Simulation summary

When an O vacancy with added 2 H near the interface of Al2O3 on Al0.25Ga0.75N(0001) (0.8 Å into the amorphous Al2O3 from interface 1, the Ga face, (0001), of Al0.25Ga0.75N against Al2O3) is calculated with HSE06 (remark: one site in one model; a nearby site is lower; a lower state of another sort isn't counted; a lower structure may be missing; the passivant doesn't stay bonded at the defect; includes a wider rearrangement of the stack; its depth differs with its charge; not checked against measurements), the binding energy (positive if bound) relative to 2 separate atoms of interstitial H 4.8 Å into the amorphous Al2O3 (Fermi level at the VBM of Al0.25Ga0.75N) is -1.74 eV.